Calculated properties

Within MACE-MPA-0 (machine-learned potential), La4CuZn (P4/mmm) is found to have a wavenumber of the lowest-lying optical phonon at the Brillouin zone centre (negative if imaginary) of 35.72 cm-1. Within r2SCAN, the (101) surface of Hf2CN (I41/amd) (8.1 Å film) is found to have an electronic density of states near the Fermi level (within about 0.2 eV) of 0.178 states/eV per atom. SnMoSe3Te (Pm) was studied in rev-vdW-DF2, where its mean atomic volume equals 25 A^3/atom. Within HSE06, the (10-11) surface of Cu7Al6 (R-3m) (8.3 Å film) (remark: doubtful: it includes the strain energy of another functional's geometry) is found to have a surface energy σ of 1.2 J/m^2. Sr4Ca4MgAg3 (P1) was studied in PET-OMat-S (machine-learned potential), where its formation energy from the elements equals -0.2 eV per atom. Li replacing Ag (Li_Ag) in chalcopyrite AgAlSe2 (1 in 8) was studied in SG4, where its theoretical largest gap near E_F equals 1.290 eV and its theoretical HOMO-LUMO gap equals 1.290 eV. Experiment gives undoped AgAlSe2 (chalcopyrite, I-42d) a band gap of 2.55 eV. Within r2SCAN, Fe substituting for V in α-Cu3V2O8 (P-1) (1 in 4) is found to have a total magnetic moment per cell of 7 μ_B and a largest atomic spin magnetic moment of 0.987 μ_B. Rb2CdSnCl6 (R-3) was studied in rVV10, where its mean atomic volume equals 30 A^3/atom. Within r2SCAN+rVV10, FeCo20Pd9 (P31m) is found to have an electronic density of states near the Fermi level (within about 0.4 eV) of 0.840 states/eV per atom, a near-E_F spin polarization of -68.19 % and a largest atomic spin magnetic moment of 3.208 μ_B. Neutral Ti on the Ni site (Ti_Ni) (13-fold site) in Ti3Co4Ni2Al3 (P4mm) (48-atom cell) was studied in r2SCAN, where its electronic density of states near the Fermi level (within about 0.4 eV) equals 0.621 states/eV per atom and its near-E_F spin polarization equals 14.71 %. Within r2SCAN, a neutral Ag monovacancy (V_Ag) in Rb2ThAg2Se4 (C2/m) (27-atom cell) is found to have a mean radial shift ⟨Δr⟩ of the defect's first neighbours (negative if inward) of -0.049 angstrom and a largest host-atom relaxation distance of 0.113 angstrom. Within r2SCAN-L, Pt replacing Ir (Pt_Ir) (6-fold site) in Ir3Ni5Si8 (Cm) (1 in 6) (remark: doubtful: it includes the strain energy of another functional's geometry) is found to have an energy of substitution of 0.3 eV. A neutral Ta-on-Mo antisite (site 1 of 4) in TaMo15 (Pm-3m) (32-atom cell, Ta-rich) was studied in r2SCAN+SOC, where its defect formation enthalpy ΔH_f equals -0.6 eV. A (100) thin film of SrFeCoSi2 (about 12 Å thick, with Ca for the outermost Sr) was studied in PBEsol, where its avg. NN distance r_NN equals 2.388 angstrom, its thickness between the outermost atoms equals 10.07 angstrom and its nearest-neighbour distance from a substitution site to the rest of the slab equals 3.085 angstrom. Ge replacing Si (Ge_Si) in PtNiSi (P4/nmm) (1 in 8) was studied in PBEsol, where its energy of substitution equals 0.9 eV. Within PBEsol, HfNbAg (P4/nmm) is found to have a wavenumber of the lowest-lying optical phonon at the Brillouin zone centre (negative if imaginary) of 69.24 cm-1. Within r2SCAN, neutral Pd on the Ag site (Pd_Ag) in V2PdAgS4 (P-3m1) (32-atom cell) is found to have a mean radial shift ⟨Δr⟩ of the defect's first neighbours (negative if inward) of -0.079 angstrom and a largest host-atom relaxation distance of 0.079 angstrom. Within PBEsol, Al substituting for Ge (next to 2 C and 2 Ge) in Ge4SiC (I-4m2) (1 in 20) is found to have an energy of substitution of -0.6 eV. A neutral Te-on-Ge antisite in Y8Ge3SbTe4 (R-3m) (32-atom cell) was studied in LDA, where its electronic density of states near the Fermi level (within about 0.4 eV) equals 0.283 states/eV per atom. A neutral Si monovacancy (V_Si) (site 9 of 14) in ordered Sn0.0625Ge0.0625Si0.875 (R3m) (48-atom cell, from the pure elements) was studied in LDA (remark: doubtful: it includes the strain energy of another functional's geometry), where its defect formation enthalpy ΔH_f equals 3.8 eV. Neutral vanadium on the Ni site (next to 8 Ni, 2 Si and 2 V) in VNi6Si (P4/mmm) (32-atom cell, from the pure elements) was studied in HSE06 (remark: doubtful: it includes the strain energy of another functional's geometry), where its defect formation enthalpy ΔH_f equals 0.2 eV. Within HSE06, a neutral Zn monovacancy (V_Zn) (next to 8 Hf, 2 Mn and 4 Zn) in Hf6MnZn5 (Immm) (24-atom cell, from the pure elements) (remark: doubtful: it includes the strain energy of another functional's geometry) is found to have a defect formation enthalpy ΔH_f of 1.8 eV. LaSc2In3 (P4/mmm) was studied in MACE-MPA-0 (machine-learned potential), where its wavenumber of the lowest-lying optical phonon at the Brillouin zone centre (negative if imaginary) equals 65.12 cm-1. The (11-20) surface of CsAcTe2 (R-3m) (9.7 Å film) was studied in PET-OMat-S (machine-learned potential), where its surface energy σ equals 0.4 J/m^2.